We ran the RPA on the volume (on r2SCAN's orbitals) on SnBiSbTe (R3m) and found that its equilibrium volume V0 within the random phase approximation (RPA) is 32.15 Å^3/atom.